| crystal | space group | system | functional | remark | direct NMP hole capture cross section, 300 K, charge state -1 [cm²] |
|---|---|---|---|---|---|
| 4H-SiC | P63mc | vacancy of Si next to a vacancy of Si, on the quasi-cubic site of Si and the quasi-cubic site of Si, net spin 2 μB at charge 0 and 3 μB at charge -1 | HISS + one-dimensional multiphonon theory with HSE06 coupling | the same atoms are lower as another defect; the spin is unsure; may be a broken-symmetry spin state; from an extrapolated curve; other routes probably dominate; such values missed their lab check badly, and real capture can be far faster | 1.5e-23 |